formula, symmetry, system, theory, electron affinity [eV]
Sr2SnI6, #12, "free-standing 2D crystal, 1L", HISS+SOC, 3.54